Computed values

tetragonal BeTiNi2 (No. 123) was studied in PET-OMat-S (machine-learned potential), where its incompressibility equals 163 GPa. In the lab, PbS (Fm-3m) shows a bulk modulus of 62.2 GPa (galena, single crystal, 298 K, from single-crystal elastic constants). B1 PbS was studied in r²SCAN, where its incompressibility equals 60 GPa. cubic Y4PS3 (No. 221) was studied in GGA-PBE, where its incompressibility equals 93 GPa. orthorhombic Ta2WMo2 (No. 69) was studied in PET-OMat-S (machine-learned potential), where its incompressibility equals 233 GPa.